DFT results

Calculations on the elementary step CH3N(CH)CH2* + O* → CH3N(C)CH2* + OH* on Mo(110) with rev-vdW-DF2 (remark: this method missed its lab check) yield an activation barrier with respect to the separately adsorbed reactants of 1.16 eV.
Calculations on an inhibitor layer of pinacolborane (bound by HBpin + H* → BC6H12O2* + H2) on amorphous HfO2 with 6.7 OH/nm² (1.19 nm² supercell) with optB88-vdW//r2SCAN+rVV10 (remark: r2SCAN+rVV10 missed its lab check on layers' densities and losses; one patch of a glass that a learned potential made; sensitive to the site; the full layer is bonded otherwise than a lone molecule) yield a saturation coverage θ_sat (filled until no sites remain or further molecules gain over 1.1 eV less than the first) of 3.3 molecules per nm².